Computed values

Task: estimate the r²SCAN result for ZnIn₃ (space group R-3m, #166).
Answer: atomic volume 23.8 Å³/atom

Q: What does r2SCAN+rVV10 give for RbMg₄Bi₂Sb (space group P4/mmm, #123)?
A: The n(Rb 4p) per atom summed over filled states is 6.0, the occupied Rb 4p band centre relative to the VBM is -11.79 eV, the n(Bi 6s) per atom summed over filled states is 1.9, the occupied Bi 6s band centre relative to the VBM is -10.12 eV, the n(Bi 6p) per atom summed over filled states is 4.7 and the occupied Bi 6p band centre relative to the VBM is -1.45 eV.

Task: estimate the r²SCAN result for Sc₂Rh₅ZnGe₂ (space group P4/mbm, #127).
Answer: formation enthalpy -0.79 eV per atom

Q: What does r²SCAN give for PdIrTe₃ (space group Cmc2₁, #36)?
A: The n(Pd 4d) per atom summed over filled states is 9.3, the DOS-weighted average of E − E_F over occupied Pd 4d states is -3.22 eV, the n(Ir 5d) per atom summed over filled states is 8.0, the DOS-weighted average of E − E_F over occupied Ir 5d states is -3.48 eV, the n(Te 5s) per atom summed over filled states is 1.8 and the DOS-weighted average of E − E_F over occupied Te 5s states is -12.36 eV.